DFT results

* a-InGaZnO4 (cooled at 270 K/ps) with interstitial O, at a site where it rests at charge 0 as a peroxide ion, with O bonded to Ga at 1.84 Å, Zn at 2.01 Å, and O bonded to In at 2.13 Å: HSE06 (relaxed in HSE06) (remark: a learned potential made the glass; not checked against measurements, and a related check on crystals missed; one site in one model; a lower form of another sort isn't counted) (0/-1) thermodynamic transition level below the conduction band edge 0.76 eV, (-1/-2) thermodynamic transition level below the conduction band edge 1.28 eV, (0/-1) thermodynamic transition level above the valence band edge 1.64 eV, (-1/-2) thermodynamic transition level above the valence band edge 1.13 eV